PET-OMat-S (machine-learned potential) gives Ta2CrRh9 intermetallic (space group P-3m1, no. 164) a cell volume per atom of 14 Å³/atom.